Relaxed structures from a DFT study of these cases:
- a 2-atom Fe cluster on bare β-Si3N4(0001)
- a single Fe adatom on bare β-Si3N4(0001)
- a 3-atom Fe cluster on bare β-Si3N4(0001)
- a 4-atom Fe cluster on bare β-Si3N4(0001)
- a 5-atom Fe cluster on bare β-Si3N4(0001)
- a 6-atom Fe cluster on bare β-Si3N4(0001)

They can include metastable forms and reference structures, such as a clean host or a free molecule. Learned potentials proposed many of the starting structures, and made any amorphous part.

A slab (Fe3H18N60Si45, net moment 12 μB), relaxed in r2SCAN+rVV10 with the first 60 atoms held:
126
Lattice="13.1581 0 0 -6.5791 11.3953 0 0 0 25.8" pbc="T T F"
H 10.907 0.976 2
H 6.859 1.36 2
H 1.971 1.461 2
H 4.328 4.775 2
H 0.28 5.159 2
H 8.55 5.26 2
H -2.251 8.573 2
H 6.859 8.957 2
H 1.971 9.058 2
H 4.547 1.866 2.36
H -0.658 2.726 2.36
H 9.269 3.005 2.36
H -2.032 5.664 2.36
H 5.922 6.525 2.36
H 2.69 6.803 2.36
H 4.547 9.463 2.36
H -0.657 10.323 2.36
H -3.889 10.601 2.36
N 8.772 0 3.197
Si 10.487 0.212 3.197
Si 7.731 1.379 3.197
Si 1.52 2.207 3.197
N -0.204 2.392 3.197
N 4.609 2.426 3.197
N 8.752 2.779 3.197
N 2.193 3.798 3.197
Si 3.908 4.011 3.197
Si 1.152 5.177 3.197
Si 8.099 6.006 3.197
N -1.97 6.225 3.197
N 6.376 6.19 3.197
N 2.173 6.577 3.197
N -4.386 7.597 3.197
Si -2.672 7.809 3.197
Si 7.731 8.975 3.197
Si 1.52 9.804 3.197
N -0.204 9.989 3.197
N 4.609 10.023 3.197
N -4.406 10.375 3.197
N 4.386 0 4.649
N 10.985 1.02 4.649
N 1.97 1.372 4.649
N 6.782 1.406 4.649
Si 5.059 1.591 4.649
Si -1.152 2.42 4.649
Si 9.251 3.586 4.649
N -2.193 3.798 4.649
N 4.406 4.818 4.649
N 0.203 5.205 4.649
N 8.549 5.171 4.649
Si -1.52 5.39 4.649
Si 5.427 6.218 4.649
Si 2.672 7.384 4.649
N 4.386 7.597 4.649
N -2.173 8.617 4.649
N 1.97 8.969 4.649
N 6.782 9.003 4.649
Si 5.059 9.188 4.649
Si -1.152 10.017 4.649
Si -3.908 11.183 4.649
Si 10.505 0.18 6.075
Si 7.743 1.392 6.072
Si 1.481 2.208 6.074
N -0.241 2.353 6.119
N 4.657 2.432 6.107
N 8.726 2.817 6.109
N 2.189 3.794 6.123
Si 3.915 3.994 6.073
Si 1.163 5.198 6.098
Si 8.08 6.008 6.072
N 6.356 6.147 6.109
N -1.954 6.21 6.104
N 2.179 6.599 6.104
N -4.388 7.604 6.124
Si -2.658 7.79 6.099
Si 7.748 9.007 6.075
Si 1.496 9.798 6.103
N -0.225 9.984 6.1
N 4.661 10.011 6.119
N -4.423 10.425 6.116
N 2.2 11.389 6.128
N 6.803 1.305 7.541
N 4.31 4.849 7.546
N 0.217 5.166 7.543
N 8.63 5.241 7.543
N -2.201 8.62 7.545
Si -1.211 10.054 7.547
N 4.36 0.037 7.565
N 10.903 1.004 7.559
N 1.989 1.447 7.557
Si 5.077 1.608 7.629
Si -1.183 2.383 7.642
Si 9.229 3.594 7.632
N 10.948 3.769 7.584
Si -1.516 5.333 7.561
Si 5.433 6.196 7.633
Si 2.722 7.409 7.566
N 4.423 7.599 7.578
N 6.839 8.945 7.561
N 1.977 8.99 7.561
Si 5.107 9.18 7.642
Si -3.928 11.228 7.637
Si 7.967 1.407 8.772
Si 1.318 2.387 8.8
Si 3.813 3.784 8.771
Si 7.962 6.203 8.771
Si -5.158 9.052 8.798
Si 3.84 11.34 8.799
N 4.62 2.421 9.025
N 8.748 2.784 9.024
Si 1.124 5.271 9.036
N -1.959 6.186 8.982
N 6.378 6.193 9.022
N 2.223 6.569 8.967
Si -2.542 7.786 9.046
Si 1.42 9.729 9.05
N 4.631 9.969 9.05
N -0.249 10.06 8.959
N -4.363 10.423 9.049
N -0.266 2.395 9.054
N 2.162 3.816 9.267
N -4.33 7.611 9.268
N 2.179 11.351 9.272
Fe 1.314 7.559 10.279
Fe -0.687 6.253 10.358
Fe -0.723 8.902 10.352

A slab (Fe3H18N60Si45, net moment 12 μB), relaxed in r2SCAN+rVV10 with the first 60 atoms held:
126
Lattice="13.1581 0 0 -6.5791 11.3953 0 0 0 25.8" pbc="T T F"
H 10.907 0.976 2
H 6.859 1.36 2
H 1.971 1.461 2
H 4.328 4.775 2
H 0.28 5.159 2
H 8.55 5.26 2
H -2.251 8.573 2
H 6.859 8.957 2
H 1.971 9.058 2
H 4.547 1.866 2.36
H -0.658 2.726 2.36
H 9.269 3.005 2.36
H -2.032 5.664 2.36
H 5.922 6.525 2.36
H 2.69 6.803 2.36
H 4.547 9.463 2.36
H -0.657 10.323 2.36
H -3.889 10.601 2.36
N 8.772 0 3.197
Si 10.487 0.212 3.197
Si 7.731 1.379 3.197
Si 1.52 2.207 3.197
N -0.204 2.392 3.197
N 4.609 2.426 3.197
N 8.752 2.779 3.197
N 2.193 3.798 3.197
Si 3.908 4.011 3.197
Si 1.152 5.177 3.197
Si 8.099 6.006 3.197
N -1.97 6.225 3.197
N 6.376 6.19 3.197
N 2.173 6.577 3.197
N -4.386 7.597 3.197
Si -2.672 7.809 3.197
Si 7.731 8.975 3.197
Si 1.52 9.804 3.197
N -0.204 9.989 3.197
N 4.609 10.023 3.197
N -4.406 10.375 3.197
N 4.386 0 4.649
N 10.985 1.02 4.649
N 1.97 1.372 4.649
N 6.782 1.406 4.649
Si 5.059 1.591 4.649
Si -1.152 2.42 4.649
Si 9.251 3.586 4.649
N -2.193 3.798 4.649
N 4.406 4.818 4.649
N 0.203 5.205 4.649
N 8.549 5.171 4.649
Si -1.52 5.39 4.649
Si 5.427 6.218 4.649
Si 2.672 7.384 4.649
N 4.386 7.597 4.649
N -2.173 8.617 4.649
N 1.97 8.969 4.649
N 6.782 9.003 4.649
Si 5.059 9.188 4.649
Si -1.152 10.017 4.649
Si -3.908 11.183 4.649
Si 10.488 0.199 6.075
Si 7.736 1.4 6.107
Si 1.502 2.219 6.07
N -0.223 2.353 6.109
N 4.613 2.409 6.092
N 8.754 2.802 6.095
N 2.193 3.818 6.133
Si 3.921 3.992 6.102
Si 1.164 5.215 6.08
Si 8.079 6 6.106
N -1.927 6.205 6.12
N 6.358 6.188 6.101
N 2.166 6.626 6.12
N -4.375 7.588 6.129
Si -2.651 7.776 6.074
Si 7.744 8.984 6.071
Si 1.485 9.804 6.076
N -0.238 9.951 6.115
N 4.655 10.03 6.108
N -4.441 10.413 6.107
N 2.184 11.39 6.128
N 10.878 1.056 7.549
N 6.769 1.377 7.542
N 2.059 1.455 7.533
Si 5.039 1.512 7.537
N -2.25 8.611 7.548
N 6.805 8.894 7.543
Si -1.146 2.392 7.637
Si 9.296 3.578 7.589
N -2.165 3.788 7.604
N 4.438 4.793 7.56
N 0.247 5.151 7.564
N 8.528 5.175 7.575
Si -1.489 5.376 7.648
Si 5.39 6.265 7.562
Si 2.659 7.428 7.642
N 4.375 7.632 7.59
N 1.999 9.041 7.559
Si 5.081 9.213 7.631
Si -1.176 9.983 7.635
Si -3.942 11.201 7.627
N -2.225 11.352 7.579
Fe 6.74 3.83 8.609
Si 1.38 2.395 8.771
Si 1.409 5.245 8.802
Si -2.731 7.575 8.798
Si -5.195 9.054 8.772
Si 1.329 9.992 8.802
Si 3.816 11.381 8.777
N 4.636 2.415 8.929
N 8.559 2.868 8.915
N -0.202 2.374 9.024
N 6.37 6.103 8.955
N -1.981 6.18 9.04
N 2.229 6.602 9.042
N -0.258 9.989 9.041
N 4.644 10.03 9.026
N -4.444 10.443 9.035
Si 7.657 1.465 9.128
Si 4.022 4.001 9.104
Si 8.073 5.973 9.116
N 8.752 0.019 9.271
N 2.235 3.806 9.272
N -4.39 7.62 9.262
Fe 5.84 2.414 10.41
Fe 5.806 4.953 10.433

A slab (Fe3H18N60Si45, net moment 10 μB), relaxed in PBEsol with the first 60 atoms held:
126
Lattice="13.1581 0 0 -6.5791 11.3953 0 0 0 25.8" pbc="T T F"
H 10.907 0.976 2
H 6.859 1.36 2
H 1.971 1.461 2
H 4.328 4.775 2
H 0.28 5.159 2
H 8.55 5.26 2
H -2.251 8.573 2
H 6.859 8.957 2
H 1.971 9.058 2
H 4.547 1.866 2.36
H -0.658 2.726 2.36
H 9.269 3.005 2.36
H -2.032 5.664 2.36
H 5.922 6.525 2.36
H 2.69 6.803 2.36
H 4.547 9.463 2.36
H -0.657 10.323 2.36
H -3.889 10.601 2.36
N 8.772 0 3.197
Si 10.487 0.212 3.197
Si 7.731 1.379 3.197
Si 1.52 2.207 3.197
N -0.204 2.392 3.197
N 4.609 2.426 3.197
N 8.752 2.779 3.197
N 2.193 3.798 3.197
Si 3.908 4.011 3.197
Si 1.152 5.177 3.197
Si 8.099 6.006 3.197
N -1.97 6.225 3.197
N 6.376 6.19 3.197
N 2.173 6.577 3.197
N -4.386 7.597 3.197
Si -2.672 7.809 3.197
Si 7.731 8.975 3.197
Si 1.52 9.804 3.197
N -0.204 9.989 3.197
N 4.609 10.023 3.197
N -4.406 10.375 3.197
N 4.386 0 4.649
N 10.985 1.02 4.649
N 1.97 1.372 4.649
N 6.782 1.406 4.649
Si 5.059 1.591 4.649
Si -1.152 2.42 4.649
Si 9.251 3.586 4.649
N -2.193 3.798 4.649
N 4.406 4.818 4.649
N 0.203 5.205 4.649
N 8.549 5.171 4.649
Si -1.52 5.39 4.649
Si 5.427 6.218 4.649
Si 2.672 7.384 4.649
N 4.386 7.597 4.649
N -2.173 8.617 4.649
N 1.97 8.969 4.649
N 6.782 9.003 4.649
Si 5.059 9.188 4.649
Si -1.152 10.017 4.649
Si -3.908 11.183 4.649
N 8.781 0.002 6.135
Si 10.509 0.186 6.086
Si 7.735 1.391 6.082
Si 1.484 2.204 6.085
N -0.243 2.347 6.128
N 4.657 2.436 6.115
N 8.72 2.816 6.114
N 2.188 3.793 6.139
Si 3.916 4.003 6.084
Si 1.158 5.197 6.108
Si 8.082 5.998 6.084
N 6.357 6.144 6.114
N -1.959 6.208 6.109
N 2.185 6.593 6.108
N 8.764 7.598 6.14
Si -2.667 7.789 6.093
Si 7.745 9.006 6.084
Si 1.502 9.805 6.104
N -0.222 9.989 6.107
N 4.668 10.014 6.126
N -4.426 10.43 6.126
N -2.21 8.63 7.53
N 1.991 8.993 7.546
N 4.361 0.034 7.587
N 10.899 1 7.58
N 6.786 1.28 7.553
N 1.995 1.452 7.576
Si 5.062 1.615 7.643
Si 9.227 3.567 7.646
N 10.946 3.76 7.592
N 4.304 4.875 7.559
N 0.211 5.176 7.556
N 8.646 5.229 7.558
Si -1.525 5.33 7.57
Si 5.45 6.21 7.645
Si 2.727 7.418 7.564
N 4.429 7.604 7.587
N 6.842 8.943 7.576
Si -1.2 10.053 7.563
Si -1.176 2.377 7.66
Si 5.107 9.191 7.658
Si -3.931 11.224 7.656
Si 7.966 1.358 8.781
Si 1.322 2.424 8.811
Si 3.796 3.804 8.782
Si 7.989 6.211 8.784
Si -5.145 9.049 8.814
Si 3.81 11.317 8.81
N 4.595 2.428 9.046
N 8.758 2.74 9.041
N -1.97 6.173 9.005
N 6.397 6.223 9.044
N 2.188 6.641 8.998
Si -2.516 7.786 9.015
N -0.278 9.954 9.012
N -0.267 2.416 9.082
Si 1.093 5.322 9.065
Si 1.424 9.617 9.08
N 4.637 9.961 9.083
N -4.35 10.425 9.085
N 2.149 3.866 9.299
N -4.293 7.617 9.303
N 2.147 11.289 9.301
Fe 1.264 7.52 10.342
Fe -0.718 6.361 10.384
Fe -0.712 8.768 10.354

A slab (Fe3H18N60Si45, net moment 10 μB), relaxed in rev-vdW-DF2 with the first 60 atoms held:
126
Lattice="13.1581 0 0 -6.5791 11.3953 0 0 0 25.8" pbc="T T F"
H 10.907 0.976 2
H 6.859 1.36 2
H 1.971 1.461 2
H 4.328 4.775 2
H 0.28 5.159 2
H 8.55 5.26 2
H -2.251 8.573 2
H 6.859 8.957 2
H 1.971 9.058 2
H 4.547 1.866 2.36
H -0.658 2.726 2.36
H 9.269 3.005 2.36
H -2.032 5.664 2.36
H 5.922 6.525 2.36
H 2.69 6.803 2.36
H 4.547 9.463 2.36
H -0.657 10.323 2.36
H -3.889 10.601 2.36
N 8.772 0 3.197
Si 10.487 0.212 3.197
Si 7.731 1.379 3.197
Si 1.52 2.207 3.197
N -0.204 2.392 3.197
N 4.609 2.426 3.197
N 8.752 2.779 3.197
N 2.193 3.798 3.197
Si 3.908 4.011 3.197
Si 1.152 5.177 3.197
Si 8.099 6.006 3.197
N -1.97 6.225 3.197
N 6.376 6.19 3.197
N 2.173 6.577 3.197
N -4.386 7.597 3.197
Si -2.672 7.809 3.197
Si 7.731 8.975 3.197
Si 1.52 9.804 3.197
N -0.204 9.989 3.197
N 4.609 10.023 3.197
N -4.406 10.375 3.197
N 4.386 0 4.649
N 10.985 1.02 4.649
N 1.97 1.372 4.649
N 6.782 1.406 4.649
Si 5.059 1.591 4.649
Si -1.152 2.42 4.649
Si 9.251 3.586 4.649
N -2.193 3.798 4.649
N 4.406 4.818 4.649
N 0.203 5.205 4.649
N 8.549 5.171 4.649
Si -1.52 5.39 4.649
Si 5.427 6.218 4.649
Si 2.672 7.384 4.649
N 4.386 7.597 4.649
N -2.173 8.617 4.649
N 1.97 8.969 4.649
N 6.782 9.003 4.649
Si 5.059 9.188 4.649
Si -1.152 10.017 4.649
Si -3.908 11.183 4.649
N 8.779 0.004 6.133
Si 10.508 0.185 6.09
Si 7.735 1.396 6.087
Si 1.484 2.202 6.091
N -0.243 2.347 6.131
N 4.66 2.434 6.121
N 8.72 2.82 6.12
N 2.185 3.792 6.136
Si 3.913 4 6.088
Si 1.154 5.198 6.117
Si 8.083 6.001 6.089
N 6.355 6.145 6.122
N -1.957 6.205 6.114
N 2.181 6.597 6.115
N -4.387 7.602 6.14
Si -2.656 7.791 6.108
Si 7.746 9.007 6.09
Si 1.5 9.807 6.101
N -0.225 9.984 6.115
N 4.666 10.012 6.131
N -4.423 10.431 6.133
N 1.997 9.003 7.545
N 4.366 0.033 7.6
N 10.903 0.996 7.587
N 6.796 1.294 7.567
N 1.993 1.454 7.59
N 10.947 3.758 7.594
N 4.295 4.868 7.568
N 0.216 5.179 7.572
N 8.632 5.231 7.57
Si -1.519 5.328 7.58
Si 2.717 7.419 7.576
N 4.423 7.602 7.599
N -2.202 8.62 7.565
N 6.842 8.945 7.585
Si -1.192 10.048 7.586
Si 5.069 1.617 7.656
Si -1.176 2.374 7.668
Si 9.227 3.575 7.655
Si 5.438 6.201 7.655
Si 5.108 9.189 7.666
Si -3.929 11.227 7.667
Si 7.956 1.374 8.818
Si 1.324 2.415 8.843
Si 3.8 3.814 8.816
Si 7.967 6.183 8.82
Si -5.168 9.05 8.846
Si 3.844 11.336 8.848
N -1.97 6.165 9.013
N 2.157 6.672 9.026
Si -2.546 7.764 9.05
N -0.252 10.005 9.033
N -0.27 2.402 9.096
N 4.597 2.431 9.061
N 8.764 2.753 9.06
Si 1.055 5.332 9.115
N 6.372 6.201 9.066
Si 1.434 9.656 9.061
N 4.642 9.957 9.1
N -4.344 10.416 9.097
N 2.144 3.872 9.314
N -4.324 7.604 9.315
N 2.17 11.307 9.319
Fe -0.733 6.449 10.421
Fe 1.271 7.596 10.372
Fe -0.802 8.859 10.416

A slab (Fe3H18N60Si45, net moment 12 μB), relaxed in PBEsol with the first 60 atoms held:
126
Lattice="13.1581 0 0 -6.5791 11.3953 0 0 0 25.8" pbc="T T F"
H 10.907 0.976 2
H 6.859 1.36 2
H 1.971 1.461 2
H 4.328 4.775 2
H 0.28 5.159 2
H 8.55 5.26 2
H -2.251 8.573 2
H 6.859 8.957 2
H 1.971 9.058 2
H 4.547 1.866 2.36
H -0.658 2.726 2.36
H 9.269 3.005 2.36
H -2.032 5.664 2.36
H 5.922 6.525 2.36
H 2.69 6.803 2.36
H 4.547 9.463 2.36
H -0.657 10.323 2.36
H -3.889 10.601 2.36
N 8.772 0 3.197
Si 10.487 0.212 3.197
Si 7.731 1.379 3.197
Si 1.52 2.207 3.197
N -0.204 2.392 3.197
N 4.609 2.426 3.197
N 8.752 2.779 3.197
N 2.193 3.798 3.197
Si 3.908 4.011 3.197
Si 1.152 5.177 3.197
Si 8.099 6.006 3.197
N -1.97 6.225 3.197
N 6.376 6.19 3.197
N 2.173 6.577 3.197
N -4.386 7.597 3.197
Si -2.672 7.809 3.197
Si 7.731 8.975 3.197
Si 1.52 9.804 3.197
N -0.204 9.989 3.197
N 4.609 10.023 3.197
N -4.406 10.375 3.197
N 4.386 0 4.649
N 10.985 1.02 4.649
N 1.97 1.372 4.649
N 6.782 1.406 4.649
Si 5.059 1.591 4.649
Si -1.152 2.42 4.649
Si 9.251 3.586 4.649
N -2.193 3.798 4.649
N 4.406 4.818 4.649
N 0.203 5.205 4.649
N 8.549 5.171 4.649
Si -1.52 5.39 4.649
Si 5.427 6.218 4.649
Si 2.672 7.384 4.649
N 4.386 7.597 4.649
N -2.173 8.617 4.649
N 1.97 8.969 4.649
N 6.782 9.003 4.649
Si 5.059 9.188 4.649
Si -1.152 10.017 4.649
Si -3.908 11.183 4.649
Si 10.488 0.205 6.083
Si 7.73 1.397 6.115
Si 1.508 2.217 6.078
N -0.22 2.352 6.114
N 4.609 2.41 6.096
N 8.753 2.799 6.099
Si 3.922 3.998 6.111
Si 1.158 5.216 6.09
Si 8.085 5.999 6.112
N -1.926 6.205 6.128
N 6.362 6.191 6.103
N 2.164 6.627 6.128
N -4.373 7.59 6.142
Si -2.647 7.78 6.083
Si 7.739 8.981 6.08
Si 1.488 9.799 6.086
N -0.238 9.949 6.122
N 4.657 10.034 6.113
N -4.444 10.413 6.113
N 2.183 11.388 6.141
N 2.191 3.82 6.15
N 2.073 1.451 7.543
Si 5.031 1.517 7.546
N 10.874 1.071 7.558
N 6.764 1.372 7.552
Si -1.134 2.398 7.647
Si 9.292 3.568 7.598
N -2.166 3.786 7.616
N 4.445 4.796 7.571
N 0.24 5.152 7.58
N 8.535 5.173 7.582
Si 5.398 6.27 7.568
N 4.374 7.634 7.599
N -2.249 8.614 7.564
N 6.794 8.883 7.552
N 2.003 9.039 7.574
Si 5.07 9.221 7.641
Si -1.167 9.988 7.65
Si -3.945 11.187 7.638
N -2.227 11.35 7.592
Si -1.499 5.38 7.661
Si 2.658 7.42 7.655
Fe 6.733 3.837 8.585
Si 1.394 2.402 8.781
Si 1.419 5.233 8.814
Si -2.747 7.572 8.812
Si -5.2 9.041 8.783
Si 1.333 10.009 8.814
Si 3.804 11.387 8.784
N 4.654 2.426 8.949
N 8.526 2.891 8.935
N -0.195 2.386 9.046
N 6.368 6.085 8.974
N 4.637 10.031 9.05
Si 4.048 4.031 9.14
Si 8.086 5.941 9.141
N -2.008 6.164 9.069
N 2.248 6.593 9.068
N -0.26 10.003 9.071
N -4.443 10.435 9.059
Si 7.621 1.475 9.157
N 8.746 0.04 9.305
N 2.256 3.804 9.31
N 8.755 7.607 9.301
Fe 5.834 2.456 10.416
Fe 5.859 4.941 10.433

A slab (Fe3H18N60Si45, net moment 12 μB), relaxed in rev-vdW-DF2 with the first 60 atoms held:
126
Lattice="13.1581 0 0 -6.5791 11.3953 0 0 0 25.8" pbc="T T F"
H 10.907 0.976 2
H 6.859 1.36 2
H 1.971 1.461 2
H 4.328 4.775 2
H 0.28 5.159 2
H 8.55 5.26 2
H -2.251 8.573 2
H 6.859 8.957 2
H 1.971 9.058 2
H 4.547 1.866 2.36
H -0.658 2.726 2.36
H 9.269 3.005 2.36
H -2.032 5.664 2.36
H 5.922 6.525 2.36
H 2.69 6.803 2.36
H 4.547 9.463 2.36
H -0.657 10.323 2.36
H -3.889 10.601 2.36
N 8.772 0 3.197
Si 10.487 0.212 3.197
Si 7.731 1.379 3.197
Si 1.52 2.207 3.197
N -0.204 2.392 3.197
N 4.609 2.426 3.197
N 8.752 2.779 3.197
N 2.193 3.798 3.197
Si 3.908 4.011 3.197
Si 1.152 5.177 3.197
Si 8.099 6.006 3.197
N -1.97 6.225 3.197
N 6.376 6.19 3.197
N 2.173 6.577 3.197
N -4.386 7.597 3.197
Si -2.672 7.809 3.197
Si 7.731 8.975 3.197
Si 1.52 9.804 3.197
N -0.204 9.989 3.197
N 4.609 10.023 3.197
N -4.406 10.375 3.197
N 4.386 0 4.649
N 10.985 1.02 4.649
N 1.97 1.372 4.649
N 6.782 1.406 4.649
Si 5.059 1.591 4.649
Si -1.152 2.42 4.649
Si 9.251 3.586 4.649
N -2.193 3.798 4.649
N 4.406 4.818 4.649
N 0.203 5.205 4.649
N 8.549 5.171 4.649
Si -1.52 5.39 4.649
Si 5.427 6.218 4.649
Si 2.672 7.384 4.649
N 4.386 7.597 4.649
N -2.173 8.617 4.649
N 1.97 8.969 4.649
N 6.782 9.003 4.649
Si 5.059 9.188 4.649
Si -1.152 10.017 4.649
Si -3.908 11.183 4.649
Si 10.488 0.203 6.088
Si 7.729 1.399 6.122
Si 1.506 2.217 6.084
N -0.223 2.353 6.121
N 4.613 2.41 6.103
N 8.754 2.802 6.106
N 2.193 3.82 6.149
Si 3.925 3.998 6.117
Si 1.159 5.216 6.094
Si 8.084 5.996 6.119
N -1.925 6.204 6.133
N 6.359 6.188 6.111
N 2.166 6.628 6.133
N -4.374 7.588 6.142
Si -2.648 7.78 6.089
Si 7.74 8.982 6.085
Si 1.487 9.8 6.091
N -0.24 9.95 6.128
N 4.657 10.03 6.12
N -4.441 10.415 6.12
N 2.182 11.39 6.141
N 10.874 1.06 7.57
N 6.769 1.376 7.57
N 2.063 1.456 7.556
Si 5.035 1.52 7.559
Si 9.291 3.571 7.611
N -2.166 3.787 7.624
N 4.44 4.794 7.587
N 0.243 5.153 7.587
N 8.535 5.177 7.598
Si 5.4 6.267 7.583
N 4.375 7.632 7.609
N -2.248 8.611 7.572
N 6.804 8.889 7.565
N 1.999 9.039 7.583
Si -3.946 11.195 7.648
N -2.225 11.353 7.6
Si -1.14 2.391 7.658
Si -1.495 5.38 7.669
Si 2.657 7.422 7.664
Si 5.079 9.218 7.653
Si -1.169 9.985 7.658
Fe 6.727 3.833 8.621
Si 1.383 2.384 8.816
Si 1.396 5.244 8.848
Si -2.726 7.586 8.845
Si -5.208 9.054 8.817
Si 1.336 9.985 8.847
Si 3.824 11.389 8.819
N 4.644 2.425 8.967
N 8.543 2.881 8.957
N 6.372 6.096 8.995
N -0.21 2.377 9.066
N -1.993 6.168 9.083
N 2.242 6.6 9.083
N -0.262 9.997 9.084
N 4.649 10.023 9.07
N -4.44 10.447 9.077
Si 7.638 1.466 9.179
Si 4.028 4.025 9.157
Si 8.09 5.952 9.165
N 8.754 0.023 9.319
N 2.234 3.804 9.323
N -4.392 7.619 9.314
Fe 5.83 2.419 10.458
Fe 5.825 4.951 10.475

A slab (Fe4H18N60Si45, net moment 14 μB), relaxed in r2SCAN+rVV10 with the first 60 atoms held:
127
Lattice="13.1581 0 0 -6.5791 11.3953 0 0 0 25.8" pbc="T T F"
H 10.907 0.976 2
H 6.859 1.36 2
H 1.971 1.461 2
H 4.328 4.775 2
H 0.28 5.159 2
H 8.55 5.26 2
H -2.251 8.573 2
H 6.859 8.957 2
H 1.971 9.058 2
H 4.547 1.866 2.36
H -0.658 2.726 2.36
H 9.269 3.005 2.36
H -2.032 5.664 2.36
H 5.922 6.525 2.36
H 2.69 6.803 2.36
H 4.547 9.463 2.36
H -0.657 10.323 2.36
H -3.889 10.601 2.36
N 8.772 0 3.197
Si 10.487 0.212 3.197
Si 7.731 1.379 3.197
Si 1.52 2.207 3.197
N -0.204 2.392 3.197
N 4.609 2.426 3.197
N 8.752 2.779 3.197
N 2.193 3.798 3.197
Si 3.908 4.011 3.197
Si 1.152 5.177 3.197
Si 8.099 6.006 3.197
N -1.97 6.225 3.197
N 6.376 6.19 3.197
N 2.173 6.577 3.197
N -4.386 7.597 3.197
Si -2.672 7.809 3.197
Si 7.731 8.975 3.197
Si 1.52 9.804 3.197
N -0.204 9.989 3.197
N 4.609 10.023 3.197
N -4.406 10.375 3.197
N 4.386 0 4.649
N 10.985 1.02 4.649
N 1.97 1.372 4.649
N 6.782 1.406 4.649
Si 5.059 1.591 4.649
Si -1.152 2.42 4.649
Si 9.251 3.586 4.649
N -2.193 3.798 4.649
N 4.406 4.818 4.649
N 0.203 5.205 4.649
N 8.549 5.171 4.649
Si -1.52 5.39 4.649
Si 5.427 6.218 4.649
Si 2.672 7.384 4.649
N 4.386 7.597 4.649
N -2.173 8.617 4.649
N 1.97 8.969 4.649
N 6.782 9.003 4.649
Si 5.059 9.188 4.649
Si -1.152 10.017 4.649
Si -3.908 11.183 4.649
Si 10.477 0.167 6.061
Si 7.737 1.4 6.11
Si 1.54 2.223 6.07
N -0.186 2.382 6.074
N 4.621 2.408 6.109
N 8.768 2.801 6.106
N 2.206 3.813 6.125
Si 3.94 4.002 6.113
Si 1.181 5.213 6.07
Si 8.062 6.004 6.107
N -1.924 6.208 6.121
N 6.345 6.186 6.108
N 2.155 6.634 6.121
N -4.383 7.594 6.131
Si -2.66 7.786 6.079
Si 7.733 8.996 6.081
Si 1.478 9.806 6.073
N -0.246 9.959 6.117
N 4.648 10.017 6.101
N -4.436 10.424 6.115
N 2.173 11.393 6.109
N 10.923 1.041 7.465
Si -1.146 2.358 7.494
Si 9.274 3.629 7.547
N 6.796 8.911 7.548
N 1.999 9.06 7.55
N 1.958 1.443 7.585
N 6.827 1.452 7.58
Si 5.075 1.557 7.588
N -2.148 3.793 7.629
N 4.357 4.838 7.559
N 0.261 5.126 7.555
N 8.55 5.187 7.558
Si -1.456 5.411 7.637
Si 5.372 6.264 7.582
Si 2.657 7.452 7.643
N 4.364 7.65 7.598
N -2.245 8.597 7.566
Si -1.178 9.993 7.647
Si -3.935 11.194 7.65
N -2.213 11.383 7.584
Si 5.061 9.24 7.657
Si 1.322 2.431 8.806
Si 1.416 5.283 8.798
Si -2.741 7.541 8.806
Si 7.963 8.994 8.776
Si 1.351 10.038 8.783
Si 10.488 0.169 8.925
N -0.314 2.392 9.041
N 4.583 2.395 8.982
N 8.981 2.77 9.041
N 6.34 6.232 8.98
N -0.238 10.011 9.034
N 4.623 10.104 9.016
N -4.413 10.375 9.033
Si 7.717 1.51 9.114
Si 4.04 4.005 9.085
Si 8.003 5.893 9.095
N -1.931 6.169 9.055
N 2.189 6.657 9.053
N 8.754 0.061 9.254
N 2.189 3.821 9.288
N 8.763 7.545 9.269
Fe 10.912 2.643 9.638
Fe 5.906 2.591 10.343
Fe 7.953 3.845 10.413
Fe 5.845 5.034 10.367
